compound, space group, system, functional, result
Bi2(CO3)3, I2_13, "neutral carbon vacancy (V_C), C-rich", r²SCAN, formation energy before geometry optimization 10.15 eV; change in total magnetization 2 μ_B
Hf2Cr3Al, R-3m, -, r2SCAN + SOC, m_orb(Hf) for M ∥ [0.50 1 −0.71] -0.008 μ_B; m_orb(Cr) for M ∥ [0.50 1 −0.71] -0.041 μ_B; m_orb(Hf) for M ∥ [0.50 1 0.17] -0.006 μ_B; m_orb(Cr) for M ∥ [0.50 1 0.17] -0.047 μ_B
La3AlVSe7, P6_3, -, r²SCAN, θ_CW -234 K; maximum magnon propagation speed 27 km s⁻¹
Ca6Pt5Au, Immm, 197Au Mössbauer spectrum, r²SCAN, Au quadrupole splitting 0.27 mm/s; main component V_zz of the EFG tensor at Au 2.58 ×10²¹ V/m²; EFG asymmetry (Au) 0.11
CoRhTaO6, P4_2nm, -, r2SCAN+U, formation energy per atom -1.86 eV atom⁻¹
Cu2HgSiSe2S2, Fmm2, -, r²SCAN, u_rms(Cu) along a at 298 K 0.137 Å; rms vibrational amplitude of Cu in the b direction at 298 K 0.125 Å; rms thermal displacement of Cu atoms parallel to c at 298 K 0.140 Å; u_rms(Hg) along a at 298 K 0.167 Å; rms vibrational amplitude of Hg in the b direction at 298 K 0.126 Å; rms thermal displacement of Hg atoms parallel to c at 298 K 0.157 Å
VS2, P6_3mc, -, r2SCAN + SOC, magnetocrystalline anisotropy coefficient -0.38 MJ/m³; magnetic anisotropy energy (MAE) -0.13 meV per magnetic atom
Au(001) on SiO2(111) (α-cristobalite structure), -, -, r2SCAN+rVV10, interfacial distance 2.81 Å